First-principles data

one Ru atom on free-standing monolayer 1H-MoS2 with one Mo vacancy by rev-vdW-DF2 on r2SCAN+rVV10 geometries (remark: not checked against measurements; leaving the opening costs more) → trans-sheet penetration energy barrier measured from the deepest adsorption or binding site 5.24 eV
the reaction CHCHCHC(C)C* → CHCHCH* + CCC* on Ni/Si-terminated NiSi(111) by rev-vdW-DF2 (remark: this method missed its lab check) → forward barrier Ea,fwd, referenced to the adsorbed reactant 0.85 eV
Cu(100) (clean surface), ordered monolayer of the amine C8H19N (R-NH2 → RNH2*, R = octyl), grafting density 3.94 molecules/nm², 1 per simulation cell by optB88-vdW on rev-vdW-DF2 geometries (remark: not checked against measurements; noisy by about 0.05 eV) → surface work function prior to functionalisation 4.82 eV
amorphous SiO2 with 4.1×10¹⁴ OH/cm², reaction [C5H15N2Si]* + Ru(tmm)(CO)3 → [C5H15N2Si]Ru(tmm)(CO)2* + CO (Ru(tmm)(CO)3 = tricarbonyl(trimethylenemethane)ruthenium) at a full inhibitor layer of tris(dimethylamino)(methyl)silane (bound by SiMe(NMe2)3 + H* → SiC5H15N2* + C2H7N; 1.4 per nm²), less one molecule per cell,, cell footprint 1.45 nm² by ωB97M-V//r2SCAN+rVV10 (remark: not checked against measurements; an unconfirmed saddle; one patch of a glass that a learned potential made; the slab has a lower form) → energy of the transition state with respect to the separated reactants 1.67 eV, ETS − EIS, with the adsorbed state as initial state (IS) 2.52 eV
InGaZnO4 (P2/m), pair made of a F interstitial and a H interstitial, Ga and Zn ordered in rows, charge 0, atom: O with 1 H at 0.97 Å, 2 Ga at 1.84 to 2.06 Å and 1 F at 2.24 Å, 1.0 Å from the defect by HSE06 ΔSCF on r2SCAN geometries (remark: such values missed their lab check) → O 1s BE shift referenced to the same crystallographic site in the pristine host 1.30 eV, O 1s core-level binding energy shift relative to the average over O sites in the perfect crystal 1.58 eV
gas-phase reaction SiH2Cl2 + (CH3)2NNH2 → SiH2ClNHN(CH3)2 + HCl by transition-state theory with Eckart tunneling on r2SCAN-D4//ωB97X-D3(BJ) (remark: the same calculation in ωB97M-V missed its lab check on rates) → log10 k at 100 °C (high-pressure limit, k in cm³ molecule⁻¹ s⁻¹) -18.7, log10 k at 200 °C (high-pressure limit, k in cm³ molecule⁻¹ s⁻¹) -17.9, log10 k at 300 °C (high-pressure limit, k in cm³ molecule⁻¹ s⁻¹) -17.4, log10 k at 400 °C (high-pressure limit, k in cm³ molecule⁻¹ s⁻¹) -17.0
pristine GaAs (110) facet, O atom (bonded to H and C; donating an H bond to O) of intact adsorbed acetylacetone (enol), adsorbed at a surface density of 0.74 × 10¹⁴ per cm² by PBEsol ΔSCF on r2SCAN+rVV10 geometries (remark: its lab check passed, but had no case like this; less sure, as electrons probably drifted into a level that the hole pulls down) → O 1s BE (vs. E_vac of the adsorbate-free surface, one-point calibration to experiment) 538.66 eV
a-In–Ga–Zn–O with cation ratio In:Ga:Zn = 4:2:3, O atom (bonded to 2 In and 2 Zn at 1.98 to 2.27 Å), quenched, defect-free, sample ID 6 by LAK on r2SCAN geometries (remark: such values missed their lab check; a learned potential made the glass) → C_Q (e²qQ/h) of ¹⁷O -2.31 MHz